Simulation summary

the aqueous cleavage of the Si-H bond of Si(SiH3)2(OH)-H (a cluster model of silicon) by water (helped by H3PO4) (3 further explicit waters, etchant at 1 mol/L, associative path) was studied in r²SCAN-D4/SMD//B3LYP-D4 (remark: this method missed its lab check; in ωB97M-V/SMD it lies below a neighboring minimum, so is no barrier from that side), where its ΔG of TS2 vs. separated reactants (H transfer, 25 °C) equals 92.5 kJ mol⁻¹.